At the PBEsol on r2SCAN+rVV10 geometries level, I41/amd TiO$_2$ (anatase) as a freestanding (001) slab 6 cation layers thick (2×2 slab model with a 57 Å² cross section, 3 HCl added to each of its two faces) (remark: not checked against measurements; these methods wrongly put other TiO2 phases below rutile) shows an energy relative to the bulk rutile (P42/mnm) phase and free HCl at 0 K of -61.3 meV per cation and an energy of the crystal that it was cut from relative to the bulk rutile (P42/mnm) phase of -63.4 meV per cation.